Calculated properties

SnPb$_{2}$O$_{4}$ (P1, triclinic)
functional: HSE06
remark: doubtful: it includes the strain energy of another functional's geometry
ΔE$_{mix}$ vs. P21/c Sn$_{3}$O$_{4}$ and P21/c Pb$_{3}$O$_{4}$: -57.80 meV atom⁻¹

Sn5PbO8 (P-1)
functional: HSE06
remark: doubtful: it includes the strain energy of another functional's geometry
ΔE$_{mix}$ vs. P21/c Sn$_{3}$O$_{4}$ and P21/c Pb$_{3}$O$_{4}$: 107.1 meV atom⁻¹